At the r²SCAN level, silicon-site manganese in zircon (ZrSiO4) shows a Mn local moment for q = +1 (PAW sphere) of 1.67 Bohr magnetons, a Mn local moment for q = 0 (PAW sphere) of 2.63 Bohr magnetons, a Mn local moment for q = -1 (PAW sphere) of 3.47 Bohr magnetons and a Mn local moment for q = -2 (PAW sphere) of 4.25 Bohr magnetons. At the r2SCAN+rVV10 level, the manganese interstitial in zinc-blende GaSb (F-43m, #216) (remark: a lower state may be missing; this charge state isn't settled) shows a Mn local moment for q = +2 (PAW sphere) of 4.21 Bohr magnetons and a Mn local moment for q = +1 (PAW sphere) of 3.81 Bohr magnetons.